Q: What does DFT-HSE06 give for a neutral H interstitial in Mo3Zn [Pm-3n] (32-atom cell, Mo-rich) (remark: doubtful: it includes the strain energy of another functional's geometry)?
A: The formation energy is -0.1 eV.

Q: What does MACE-MPA-0 (machine-learned potential) give for MnBeTe2 [Cm] (remark: not the ground state)?
A: The shear modulus (Hill average) is 22.46 GPa, the Young's modulus (Hill average) is 58.20 GPa, the highest zone-centre vibration of the computed cell is 451.0 cm⁻¹, the Poisson's ratio (Hill average) is 0.296, the longitudinal speed of sound in a polycrystal is 4.013 km/s and the transverse speed of sound in a polycrystal is 2.162 km/s.

Task: estimate the r²SCAN+rVV10 result for the S_Ge defect (site 1 of 2) in 4H-Ge [P6_3/mmc] (substitution level 1/32).
Answer: calculated gap between filled and empty levels 0.000 eV

Task: estimate the r²SCAN+SOC result for SrPd2In [P63/mmc].
Answer: density of states within about 0.4 eV of the Fermi level 0.447 states/eV per atom

Q: What does DFT-HSE06 give for a (11-20)-oriented Ti4GaGeN2 surface [P-6m2] (4.5 Å slab)?
A: The calculated band gap is 0.0 eV.

Q: What does r²SCAN+SOC give for a (010)-oriented Sr2AgGa surface [Amm2] (6.8 Å slab)?
A: The density of states within about 0.2 eV of the Fermi level is 0.769 states/eV per atom.

Task: estimate the DD-r²SCANH result for the Fe_Se defect (site 1 of 2) in beta-SeO2 [Pmc2_1] (Fe doping level: 12.5%) (remark: doubtful).
Answer: calculated widest gap near the Fermi level 2.470 eV

Task: estimate the PET-OMat-S (machine-learned potential) result for Sc6GeSe2S3 [C2/m].
Answer: bulk modulus 84 GPa

Q: What does r²SCAN+rVV10 give for an isolated sheet of CuGeO3?
A: The largest spin moment on one atom is 0.689 μB.

Task: estimate the DFT-PBEsol result for Fe4RhNi3 [Pmma].
Answer: density of states within about 0.4 eV of the Fermi level 1.142 states/eV per atom, spin polarisation near the Fermi level -8.52 % and largest spin moment on one atom 2.585 μB

Q: What does optB88-vdW give for the Hf_i^{0} defect in Hf5MoSi4 [P4/m] (relative to the pure elements, supercell of 30 atoms) (remark: doubtful: it includes the strain energy of another functional's geometry)?
A: The formation energy is 4.3 eV.

Task: estimate the r²SCAN+D3(BJ) result for the Sr_Rb defect in Rb2K2CdP2 [R-3m] (substitution level 1/8).
Answer: substitution energy -0.3 eV

Task: estimate the DFT-HSE06 result for a (001) film of ZrTiSn (about 8 Å thick (on the ordered crystal's own axes), with Ga for the outermost Sn).
Answer: largest spin moment on one atom 1.041 μB

Q: What does DFT-HSE06 give for the Hg_Ga defect (site 1 of 3) in Ca4MgGa3 [P4/mmm] (substitution level 1/12)?
A: The density of states within about 0.4 eV of the Fermi level is 0.381 states/eV per atom.

Q: What does HSE12 give for a (11-20)-oriented TiPd4Al3 surface [R-3m] (8.7 Å slab)?
A: The work function is 4.6 eV.

Q: What does DFT-PBEsol give for a thin (101)-oriented layer of CoIn2 (slab thickness of about 8 Å)?
A: The work function is 4.4 eV.

Task: estimate the PBEsol+SOC result for a (110)-oriented D03 Mg3Pr surface (5.2 Å slab).
Answer: largest spin moment on one atom 2.135 μB and largest orbital moment on one atom, in size 1.885 μB

Task: estimate the DFT-PBEsol result for CrRh [Cmmm].
Answer: transverse speed of sound in a polycrystal 2.798 km/s and elastic Debye temperature 405.1 K

Q: What does r²SCAN+D3(BJ) give for In substituting for Si in SiS2 [P21/c] (25% In)?
A: The net spin moment of the cell is 1 μB and the largest spin moment on one atom is 0.339 μB.

Task: estimate the r²SCAN+rVV10 result for Hf2TiN2 [C2/m].
Answer: density of states within about 0.4 eV of the Fermi level 0.413 states/eV per atom

Task: estimate the DFT (LDA) result for a (11-20)-oriented YCuP surface [P-6m2] (7.8 Å slab) (remark: doubtful: it includes the strain energy of another functional's geometry).
Answer: surface energy 1.8 J/m²

Task: estimate the PBEsol+U result for HfVF6 [Fm-3m].
Answer: largest spin moment on one atom 2.413 μB

Q: What does DFT-PBEsol give for a (10-10)-oriented Ba2MgF6 surface [P-3m1] (5.0 Å slab)?
A: The ionization energy is 5.5 eV.

Task: estimate the DFT-r2SCAN result for V substituting for Be (next to 4 Te) in Be2Hg2STe3 [Pmm2] (1 in 8).
Answer: calculated gap between filled and empty levels 0.000 eV